Calculated properties

With r²SCAN, we obtain for TiPd<sub>7</sub> (I4/mmm) a mean atomic volume of 14.9 Å^3/atom.

With GGA-PBEsol, we obtain for CaP<sub>2</sub> (P2<sub>1</sub>/m) an enthalpy of formation of -0.78 eV per atom.

With HSE, we obtain for Pd<sub>3</sub>Pt<sub>3</sub>Cu<sub>2</sub> (Immm) a theoretical energy band gap of 0.00 eV.

Calculations on CuIr<sub>3</sub> (Cmmm) (under uniaxial strain of -2.4% in the [100] direction) with PET-OMat-S (machine-learned potential) (remark: without LO-TO splitting) yield a top zone-centre optical mode of 226 cm-1.

With WC, we obtain for L12 Mn<sub>3</sub>Pt (Pm-3m) a total magnetic moment per atom of 2.80 μB per atom.

With r²SCAN, we obtain for Ga<sub>2</sub>Te<sub>3</sub> (gallium(III) telluride) (I4<sub>1</sub>md) (+0.75% (001) biaxial strain) an ε<sub>s</sub> of 9.3.

With r²SCAN, we obtain for Ba<sub>2</sub>MgS<sub>2</sub>I<sub>2</sub> (I4/mmm) (remark: doubtful: two programs disagree under PBEsol) a c-axis lattice thermal conductivity at 300 K of 0.607 W m-1 K-1.

Calculations on KCaAs (P4/nmm) with r2SCAN+D3(BJ) (remark: doubtful: it includes the strain energy of another functional's geometry) yield an enthalpy of formation of -1.04 eV per atom.

With LDA, we obtain for SnBi<sub>2</sub>Te<sub>4</sub> (R-3m) an enthalpy of formation of -0.22 eV per atom. In experiments on it, the formation enthalpy is -170.5 kJ/mol (298 K, EMF).

Calculations on Ca<sub>4</sub>HfGe<sub>3</sub>O<sub>12</sub> (P-1) with r²SCAN yield a lowest optical phonon frequency at Γ (imaginary shown as negative) of 121.8 cm-1, an orientationally averaged electronic relative permittivity ε<sub>r</sub>,∞ of 4.035 and a long-wavelength index of refraction (isotropic average) of 2.009.

Calculations on K2LaTlI6 (R3) with r²SCAN yield a lowest optical phonon frequency at Γ (imaginary shown as negative) of 25.47 cm-1, an orientationally averaged electronic relative permittivity ε<sub>r</sub>,∞ of 3.412, a long-wavelength index of refraction (isotropic average) of 1.847 and an optical anisotropy Δn (n<sub>e</sub> − n<sub>o</sub>) of 0.005.

With vdW-DF2, we obtain for TaW<sub>2</sub>MoN<sub>4</sub> (Pmm2) an enthalpy of formation of -0.33 eV per atom.

Calculations on NaAgTiF<sub>6</sub> (P312) with BEEF-vdW yield a G<sub>VRH</sub> of 9.86 GPa, an isotropic Young's modulus in the Voigt–Reuss–Hill (VRH) scheme of 26.66 GPa, a C11 of 51.87 GPa, a C12 of 31.96 GPa and a C13 of 17.30 GPa.

With AM05, we obtain for BaAl2Se4 (I422) (remark: doubtful: it includes the strain energy of another functional's geometry) an enthalpy of formation of -1.32 eV per atom.

With HSE, we obtain for MoCl<sub>3</sub> (molybdenum trichloride) (R-3c) (remark: without LO-TO splitting) a top zone-centre optical mode of 347 cm-1.

With r²SCAN, we obtain for CuAgCdSnSSe<sub>3</sub> (P1) a mean atomic volume of 25.3 Å^3/atom.

With GGA-PBEsol, we obtain for TaPd<sub>5</sub> (Cmmm) a bulk elastic modulus of 217 GPa.

With PET-MAD-S 1.6 (machine-learned potential), we obtain for CsLaO<sub>2</sub> (R-3m) a lowest optical phonon frequency at Γ (imaginary shown as negative) of 52.65 cm-1, a Tr(κ<sub>L</sub>)/3 at 300 K of 5.521 W m-1 K-1, a κ<sub>L</sub> perpendicular to c at 300 K of 6.146 W m-1 K-1, a c-axis lattice thermal conductivity at 300 K of 4.273 W m-1 K-1 and a lattice thermal conductivity (κ<sub>xx</sub> + κ<sub>yy</sub> + κ<sub>zz</sub>)/3 at 300 K with one isotope per element of 5.522 W m-1 K-1.

Calculations on SnPt<sub>2</sub>S<sub>2</sub>Te<sub>3</sub>Se (Cm) with r2SCAN+D3(BJ) yield a mean atomic volume of 24.6 Å^3/atom.

Calculations on rock-salt HgSe (Fm-3m) with HSE03 yield a theoretical energy band gap of 0.00 eV. When HgSe (F-43m) is measured, the band gap is 0.0 eV (zero-gap material).

Calculations on FeAuF<sub>6</sub> (R-3) with LDA (remark: doubtful: it includes the strain energy of another functional's geometry) yield an enthalpy of formation of -1.64 eV per atom.

Calculations on zircon-type bismuth vanadate (+1.6% (001) biaxial strain) with LDA yield an energy relative to the unstrained structure of 4.238 meV atom⁻¹ and a mean biaxial stress (tension positive) of 2.902 GPa.

Calculations on LaPdCu2 (R3m) with HSE yield an enthalpy of formation of -0.45 eV per atom.

Calculations on Mo<sub>2</sub>P<sub>3</sub> (P-6m2) with optPBE-vdW yield a mean atomic volume of 16.0 Å^3/atom.